| Crystal | Space group | Case | Method | Remark | Result |
|---|---|---|---|---|---|
| HfV3O8 | Pc | - | Boltzmann equation in r2SCAN+U | without scattering by spins | κ_L,max/κ_L,min at 300 K from the r²SCAN+U phonon BTE 1.25; lattice thermal conductivity along the least conductive direction at 300 K (BTE, r2SCAN+U) 2.48 W/(m K); κ_l,avg at T = 300 K from r²SCAN+U 2.70 W/(m K) |
| TiVO4 | C2/m, #12 | temperature: 300 | Boltzmann equation in PET-OMat, on a structure that the potential relaxed and DFT didn't | - | mean lattice thermal conductivity κ_L at 300 K (BTE, machine learning potential) 3.99 W/(m K); highest principal lattice thermal conductivity at 300 K from the Peierls–Boltzmann equation with a machine-learned force field 6.56 W/(m K); lattice thermal conductivity along the least conductive direction at 300 K (BTE, machine-learned potential) 2.52 W/(m K); κ_L,max/κ_L,min at 300 K (MLIP, BTE) 2.61; average lattice thermal conductivity without isotope scattering at 300 K from the Boltzmann transport equation with a machine-learned interatomic potential 4.00 W/(m K); mean frequency-normalised phonon linewidth at 300 K from MLIP-based Boltzmann transport 5.38 % |
| Cr3O8 | Cmmm, #65 | - | r²SCAN | the magnetic order is undecided | net spin moment 0.02 Bohr magnetons per atom |
| NbGeAs3 | R3m, #160 | - | HSE06 | - | theoretical bandgap energy 0.00 eV |
| ordered Zr0.5Ti0.5Te2 | P-3m1, #164 | - | r2SCAN+D4 | - | average volume per atom 29.4 Å^3/atom |
| Sr3WO6 | C2/c, #15 | - | r2SCAN+U | - | bulk modulus B 97 GPa |
| BaSeO3 | Cc | - | r²SCAN | without LO-TO splitting | top zone-centre optical mode 787 cm^-1 |
| La2MgNS2 | P-3m1, #164 | - | r2SCAN+rVV10 | - | intermediate-to-maximum principal plasma frequency ratio 1; fraction of incident solar radiation absorbed by a flat surface 70 %; light transmittance τ_v of a layer of thickness 200 nm under daylight illumination 12 %; plasmonic FOM (−Re ε/Im ε) at 555 nm 0.00; R(555 nm) 12 %; absolute reflectance anisotropy between polarizations at 555 nm 11 points |